Computed values

Crystal  Case  Functional  Remark  Arrhenius activation energy of molecular desorption at 250 °C [eV]  log10 of the rate constant for non-dissociative desorption in s⁻¹ at 150 °C  log10 of the rate constant for non-dissociative desorption in s⁻¹ at 250 °C  log10 of the rate constant for non-dissociative desorption in s⁻¹ at 350 °C  log10 of the rate constant for non-dissociative desorption in s⁻¹ at 450 °C
amorphous SiO₂ with 4.1×10¹⁴ OH/cm²  diethyl sulfide adsorbed, 1.45 nm² cell  transition-state theory on optB88-vdW//r2SCAN+rVV10  not checked against measurements; one patch of a glass that a learned potential made; the slab has a lower form  1.06  3.4  5.9  7.5  8.6